DFT results

PBEsol run on Rb4SiO4 (P-1), -2% [100] uniaxial strain finished: computed smallest direct gap = 2.844 eV
HSE06 run on TiW2Al5 (P4/mmm) finished: computed band gap = 0.00 eV
SevenNet-l3i5 (machine-learned potential) run on Mg4Au8Al3Si (Pm-3m) finished: formation energy = -0.43 eV/atom
r2SCAN+rVV10 run on SiI3F (Pnma), external pressure of 4.5 GPa (remark: doubtful) finished: electron effective mass = 0.70 m_e
LDA run on Mn2C (Pnnm), magnetic moments in a 90° spiral (remark: doubtful) finished: energy relative to the parallel start = -0.001 meV per Mn atom
PBEsol run on Cs2NaGaBr6 (Fm-3m), on the lattice of Cs2NaInBr6 finished: bulk modulus = 13 GPa
SevenNet-0 (machine-learned potential) run on LiOsCl6 (R-3) finished: formation energy = -0.82 eV/atom
PBEsol+DMFT run on La2Fe2O3S2 (I4/mmm), -1.2% [110] uniaxial strain finished: computed band gap = 2.23 eV